{"formula": "Ca4LaSr2(11-20) surface", "sg": "#156", "case": "7.8 Å thick layer", "xc": "r²SCAN", "work function [eV]": 2.63}
{"formula": "orthorhombic calcium metagermanate perovskite", "case": "Sn replacing Ge, 1 out of 8", "xc": "PBEsol+D3(BJ)", "remark": "doubtful: it includes the strain energy of another functional's geometry", "substitution energy [eV]": 0.41}